First-principles data

Task: estimate the ωB97M-V//r2SCAN+rVV10 result for AlCl3 adsorbed on bare monoclinic ZrO2(-111) (coverage 0.75 per nm², intact) (remark: not checked against measurements; counts from the monomer, though the vapour can be largely dimers; at best metastable, as a reacted form is lower in r2SCAN+rVV10).
Answer: Ead (negative values indicate attraction to the surface) -3.61 eV

Task: estimate the r2SCAN+rVV10 result for vacancy-compensated Sm-doped HfO2 in the antipolar Pbca structure, 12.5% Sm on cation sites, 3.12% V_O on O sites (stress-free, one quasi-random Hf28Sm4O62 cell).
Answer: Sm effective coordination number 7.0, average bond distance of Sm to its bonded neighbors 2.350 angstrom, Hf effective coordination number 6.5, average bond distance of Hf to its bonded neighbors 2.124 angstrom, O effective coordination number 3.3 and average bond distance of O to its bonded neighbors 2.138 angstrom

Task: estimate the rev-vdW-DF2 result for an ordered monolayer of the carboxylic acid C3H6O2 (R-COOH → RCOO* + ½ H2, R = ethyl) on clean Cu(100) single-crystal surface (5.26 molecules per nm², 2 per cell) (remark: not checked against measurements).
Answer: per-molecule reaction energy ΔEr (from the uncoated surface and gaseous reactant, ΔEr < 0 favorable) -1.06 eV, grafting energy per unit area from the vapour onto the ungrafted surface (negative = favourable) -5.6 eV/nm² and substrate work function before coating 4.81 eV

Q: What does r2SCAN-D4//ωB97X-D3(BJ) give for H⁺ fragment ion production via e⁻ + GaH3(C2H4) → GaH2(C2H4) + H⁺ + 2e⁻ in the gas phase (remark: not checked against measurements)?
A: The thermodynamic energy threshold E_thr at 0 K is 16.38 eV.